Calculated properties

crystal & symmetry & theory & E$_m$ (H_i, 3D) [eV] \\
\hline
SrGa$_2$B$_2$O$_7$ & Cmcm, #63 & r²SCAN (on a learned potential's structures, which DFT didn't relax again where its forces were small, with any size correction from that potential's own relaxations) & 0.44 \\
NaSr$_3$TaO$_6$ & R$\bar{3}$c, #167 & r²SCAN (on a learned potential's structures, which DFT didn't relax again where its forces were small, with any size correction from that potential's own relaxations) & 0.84 \\